Computed values

formula	space group	method	result
PtIrLaP2	No. 129	r2SCAN meta-GGA	5d-projected local density of states at the Fermi level per eV per lanthanum atom 0.34; 4f-projected local density of states at the Fermi level per eV per lanthanum atom 0.088; 5d-projected local density of states at the Fermi level per eV per iridium atom 0.24; 5d-projected local density of states at the Fermi level per eV per platinum atom 0.41; 3p-projected local density of states at the Fermi level per eV per phosphorus atom 0.25
GaSc8S4	No. 87	r2SCAN meta-GGA	3d-projected local density of states at the Fermi level per eV per scandium atom 0.62; 4s-projected local density of states at the Fermi level per eV per gallium atom 0.013; 4p-projected local density of states at the Fermi level per eV per gallium atom 0.18; 3p-projected local density of states at the Fermi level per eV per sulfur atom 0.045
Zr4NSe5	No. 12	r2SCAN meta-GGA	4d-projected local density of states at the Fermi level per eV per zirconium atom 0.56; 2p-projected local density of states at the Fermi level per eV per nitrogen atom 0.035; 4p-projected local density of states at the Fermi level per eV per selenium atom 0.14
Tl5Sm3	No. 63	r2SCAN meta-GGA	5d-projected local density of states at the Fermi level per eV per samarium atom 0.75; 6s-projected local density of states at the Fermi level per eV per thallium atom 0.030; 6p-projected local density of states at the Fermi level per eV per thallium atom 0.29
In5CuY3	No. 189	r2SCAN meta-GGA	4d-projected local density of states at the Fermi level per eV per yttrium atom 0.63; 3d-projected local density of states at the Fermi level per eV per copper atom 0.12; 5s-projected local density of states at the Fermi level per eV per indium atom 0.062; 5p-projected local density of states at the Fermi level per eV per indium atom 0.22
Co3YLa	No. 63	r2SCAN meta-GGA	5d-projected local density of states at the Fermi level per eV per lanthanum atom 0.30; 4f-projected local density of states at the Fermi level per eV per lanthanum atom 0.024; 4d-projected local density of states at the Fermi level per eV per yttrium atom 0.34; 3d-projected local density of states at the Fermi level per eV per cobalt atom 0.33
Ti2Ni2Cu2InGa	P-4m2	r2SCAN meta-GGA	3d-projected local density of states at the Fermi level per eV per titanium atom 0.93; 3d-projected local density of states at the Fermi level per eV per nickel atom 0.40; 3d-projected local density of states at the Fermi level per eV per copper atom 0.15; 5s-projected local density of states at the Fermi level per eV per indium atom 0.011; 5p-projected local density of states at the Fermi level per eV per indium atom 0.17; 4s-projected local density of states at the Fermi level per eV per gallium atom 0.012
Pt2NiTi	No. 123	r2SCAN meta-GGA	3d-projected local density of states at the Fermi level per eV per titanium atom 0.27; 3d-projected local density of states at the Fermi level per eV per nickel atom 0.11; 5d-projected local density of states at the Fermi level per eV per platinum atom 0.052
Rh2MgY3	No. 72	r2SCAN meta-GGA	4d-projected local density of states at the Fermi level per eV per yttrium atom 0.54; 4d-projected local density of states at the Fermi level per eV per rhodium atom 0.13
AuMg4	No. 87	r2SCAN meta-GGA	5d-projected local density of states at the Fermi level per eV per gold atom 0.046
ZnNi2W	No. 123	r2SCAN meta-GGA	5d-projected local density of states at the Fermi level per eV per tungsten atom 0.87; 3d-projected local density of states at the Fermi level per eV per nickel atom 0.62; 3d-projected local density of states at the Fermi level per eV per zinc atom 0.009
Ni2ScLaGe2	No. 164	r2SCAN meta-GGA	5d-projected local density of states at the Fermi level per eV per lanthanum atom 0.53; 4f-projected local density of states at the Fermi level per eV per lanthanum atom 0.065; 3d-projected local density of states at the Fermi level per eV per scandium atom 0.26; 3d-projected local density of states at the Fermi level per eV per nickel atom 0.42; 4s-projected local density of states at the Fermi level per eV per germanium atom 0.010; 4p-projected local density of states at the Fermi level per eV per germanium atom 0.29